{"compound": "Ga3H2P3", "space_group": "R3m, no. 160", "method": "r2SCAN+D3(BJ)", "remark": "doubtful: it includes the strain energy of another functional's geometry", "ΔEf [eV/atom]": -0.29}
{"compound": "CoMnNiPt", "system": "(110)-oriented film, thickness ≈ 8 Å, indices referred to the ordered cell", "method": "r2SCAN", "workfunction [eV]": 4.76}